Computed values

Formula; Space group; System; Theory; Surface energy per unit area [J/m²]
yellow TlI(111) surface; -; terminated by Tl over I; r2SCAN+rVV10; 0.22
Cs2KMoF6; Fm-3m; (100) surface, ending in half a plane of Cs over F; r2SCAN+U; 0.39
VF4(100) surface; #14; terminated by F over F and V; r2SCAN+U+rVV10; 0.14
BaAg2BiP(001) surface; #129; terminated by a half layer of Bi over Ag; r2SCAN+rVV10; 0.84